Simulation summary

Rh4Zn3Sb (space group I4/mmm, No. 139) by r2SCAN -> unit-cell edge length a 4.324 Å, cell length c 12.08 Å